DFT results

Ba₂SrTi₃O₉ (#8), applied [001]–[100] shear of +1.5%
functional: r²SCAN
computed E_gap: 2.47 eV

C₄H₆O₂Te₂ (#2)
functional: HSE06+D3(BJ)
computed E_gap: 1.81 eV